PBEsol on HSE06 geometries gives a Si dangling bond (backed by three Si, a centre of the Pb family) (charge 0; spin moment 1 μB; 0.9 Å into the Si from the interface; nearest its centre are Si at 0.0 Å, Si at 2.3 Å and Si at 2.3 Å) in a stack of SiO2 on Si(001) (model 3) (remark: atoms' shifts narrowly missed their lab check; one small model of the interface) a defect-induced Si 2p BE shift without final-state effects (mean of 3 atoms 3.8 Å from the defect center, lower signed value of the 2 site types there) of 0.00 eV, a defect-induced Si 2p XPS binding energy shift in the initial-state approximation for the one atom of the higher-valued of 2 types located 3.8 Å from the center of the defect of 0.05 eV, an initial-state Si 2p XPS shift produced by the defect at a single atomic site 3.9 Å from its center of 0.00 eV, an initial-state O 1s XPS shift produced by the defect at a single atomic site 4.0 Å from its center of -0.01 eV, an initial-state Si 2p XPS shift produced by the defect at a single atomic site 4.1 Å from its center of -0.01 eV and a defect-induced O 1s core-level binding energy shift (initial-state approximation, mean of 2 atoms at 4.2 Å from the defect centre) of -0.01 eV.